Computed values

Crystal, Symmetry, Functional, Result
Al₂GaSb₃, Imm2, DFT-PBE, lattice parameter a 4.408 Å; b lattice parameter 13.21 Å; unit-cell parameter c 6.219 Å; density ρ 4.484 g cm⁻³; average nearest-neighbor distance 2.694 Å; shortest nearest-neighbor distance 2.692 Å
TiRuO4, I41md, DFT-PBEsol, lattice parameter a 6.546 Å; unit-cell parameter c 5.795 Å; density ρ 5.696 g cm⁻³; average nearest-neighbor distance 1.912 Å; shortest nearest-neighbor distance 1.904 Å